We ran PBEsol+SOC on SrCu<sub>3</sub>O<sub>4</sub> (Cmmm) and found that its calculated band gap is 0.00 eV. When Cd<sub>4</sub>SSe<sub>2</sub>Te (Amm2) is calculated with GW (G0W0 from r2SCAN), the calculated band gap is 1.10 eV. When FeO<sub>2</sub>Br (C2/m) (using the FeO<sub>2</sub>I cell parameters) is calculated with optPBE-vdW, the calculated band gap is 0.00 eV. We ran HISS+SOC on C<sub>6</sub>H<sub>5</sub>BrN<sub>2</sub> (P-1) and found that its calculated band gap is 3.37 eV. We ran HSE12s on W<sub>2</sub>MoCo<sub>2</sub>Ni<sub>7</sub> (C2/m) (-4.5% (010) biaxial strain, out-of-plane dimension fixed) and found that its calculated band gap is 0.00 eV. We ran SOGGA11-X on Cd<sub>6</sub>S<sub>2</sub>SeTe<sub>3</sub> (P3m1) (+2% strain along the [0001] axis, no transverse cell relaxation) and found that its calculated band gap is 2.41 eV. When CoPtNi<sub>6</sub>Si<sub>8</sub> (Pm) (biaxially strained by -1% in the (001) plane) is calculated with DFT-PBEsol, the calculated band gap is 0.00 eV. When Pb<sub>2</sub>Hg<sub>2</sub>S<sub>3</sub>Te (Amm2) is calculated with hybrid DFT (HSE06), the calculated band gap is 1.08 eV. When Ga<sub>2</sub>InPAs<sub>2</sub> (Imm2) is calculated with hybrid DFT (HSE06), the calculated band gap is 1.32 eV. We ran DFT-PBEsol on SrOsF<sub>6</sub> (R-3) (using the BaOsF<sub>6</sub> cell parameters) and found that its calculated band gap is 0.00 eV. We ran DFT-PBEsol on CaTiH<sub>4</sub> (R-3m) and found that its calculated band gap is 0.00 eV. When Sr<sub>2</sub>Mn<sub>4</sub>SnSi<sub>3</sub> (Amm2) is calculated with HSEsol, the calculated band gap is 0.00 eV. When V2Cu (P-3m1) is calculated with DFT-PBEsol, the calculated band gap is 0.00 eV. When ZrTi<sub>3</sub>B<sub>2</sub> (Cm) is calculated with DFT (r2SCAN), the calculated band gap is 0.00 eV. When PdAl2 (Fm-3m) (at 16 GPa) is calculated with hybrid DFT (HSE06), the calculated band gap is 0.00 eV. When WMoAs2Br2 (P3m1) (+2% biaxial strain in the (0001) plane) is calculated with HSE06+D3(BJ), the calculated band gap is 1.03 eV.